Calculated properties

monoclinic BaCeGeO5 (space group C2/c, No. 15) | r2SCAN + spin-orbit coupling | spin-orbit-induced spin splitting in the valence band 0.00 meV | spin-splitting coefficient αVB 0.00 eV Å | spin splitting of the conduction band 0.00 meV | spin-splitting coefficient α for conduction electrons 0.00 eV Å
monoclinic BaPd2BiSb (barium palladium bismuth antimonide) (space group P21/m, No. 11) | r2SCAN+rVV10 | real part of the dielectric function at 633 nm -5.3 | imaginary dielectric function ε2(633 nm) 7.4